DFT results

Q: What does DFT-PBEsol give for the IrNaK2H6 (110) surface in Fm-3m, No. 225 (film 5.7 angstroms in thickness)?
A: The ionization energy is 3.94 eV.